Crystal; Functional; Equilibrium interfacial distance d_0 [angstrom]
Ca-terminated CaSnO₃ (010) covered by Fe (110); r2SCAN+rVV10; 2.43